orthorhombic InGa₂N₂Sb (No. 44)
functional: r2SCAN
theoretical density: 5.818 g/cm^3
mean nearest-neighbour (NN) spacing: 2.096 Å
mean nearest-neighbour (NN) distance of antimony for a coordination number of 4: 2.955 Å